Simulation summary

At the G0W0@r2SCAN (with r2SCAN's spin-orbit coupling added) level, NbSeS2 (P-1) shows a calculated Eg^dir (G0W0+SOC) of 1.28 eV and a calculated G0W0+SOC direct–fundamental gap difference of 0.29 eV.
According to DFT (r2SCAN), Na2ThTi3O9 (Pnma) has a calculated smallest direct band-gap energy Eg,dir of 2.99 eV.
At the hybrid DFT (HSE06) level, Li2TiS3 (C2/c) shows a calculated band gap of 1.2 eV.
At the DFT (r2SCAN) level, K2Sn2O3 (Pmmn) shows a ρ of 4.11 g/cc, an energy relative to the most stable decomposition products of -54 meV per atom and an atomization energy per atom of 3.98 eV atom⁻¹. When K2Sn2O3 (rhombohedral, R-3m) is measured, the density is 3.98 g/cm³.